Simulation summary

## D024 TiPd$_{3}$, (10-10) surface
r2SCAN results
surface energy σ: 1.93 J/m2

## TiVSi (P-62m, No. 189)
PBEsol results
maximum atomic magnetic moment μ$_{max}$: 0.39 μB
magnetisation μ$_{0M}$: 0.13 T
Fermi-level spin polarization magnitude: 43 %
energy change from FM to the most stable non-FM ordering: 6 meV per magnetic atom

## cubic TlBaSnTaO6 (F-43m, cubic), (110) surface
r2SCAN results
ionization potential: 5.29 eV

## K$_{2}$NbSbO$_{6}$ (Fm-3m, No. 225)
r2SCAN results
bulk modulus K: 186 GPa